Computed values

thermal ALD of Mo on Mo(110) from MoCl4, then HCOOH, doses: 10 Pa for 2 s then 100 Pa for 10 s, with 5 s purges by a mean-field microkinetic model on RPBE//rev-vdW-DF2 (worse than guessing on published processes) (remark: this model missed its lab check; etching; that may be false, as this functional puts deposition too far uphill; etching may be this functional's error) -> net Mo gain per ALD cycle at a substrate temperature of 400 °C -1.3 atoms/nm²